Calculated properties

| Crystal | Space group | Theory | Result |
|---|---|---|---|
| Mn$_{3}$FeIr$_{4}$ | Pmmm, No. 47 | r2SCAN | number of electrons in occupied 3d states per Mn atom 5.6; occupied Mn 3d band center relative to the Fermi level -3.21 eV; number of electrons in occupied 3d states per Fe atom 6.5; occupied Fe 3d band center relative to the Fermi level -3.83 eV; number of electrons in occupied 5d states per Ir atom 8.0; occupied Ir 5d band center relative to the Fermi level -3.44 eV |
| V3IrPt2 | P4/mmm | r2SCAN | number of electrons in occupied 3d states per V atom 3.9; occupied V 3d band center relative to the Fermi level -1.91 eV; number of electrons in occupied 5d states per Ir atom 7.9; occupied Ir 5d band center relative to the Fermi level -3.54 eV; number of electrons in occupied 5d states per Pt atom 8.9; occupied Pt 5d band center relative to the Fermi level -4.28 eV |
| Na2MnGeBr6 | R3 | r2SCAN+U+rVV10 | number of electrons in occupied 3d states per Mn atom 5.2; DOS-weighted average of E − E$_{VBM}$ over occupied Mn 3d states -3.57 eV; number of electrons in occupied 4s states per Ge atom 2.0; DOS-weighted average of E − E$_{VBM}$ over occupied Ge 4s states -6.16 eV; number of electrons in occupied 4p states per Ge atom 1.6; number of electrons in occupied 4p states per Br atom 5.5 |
| Ba$_{3}$(BO$_{3}$)As | P6$_{3}$/mmc, No. 194 | r2SCAN | number of electrons in occupied 4p states per As atom 4.9; DOS-weighted average of E − E$_{VBM}$ over occupied As 4p states -0.63 eV; number of electrons in occupied 2p states per O atom 5.1; DOS-weighted average of E − E$_{VBM}$ over occupied O 2p states -4.21 eV |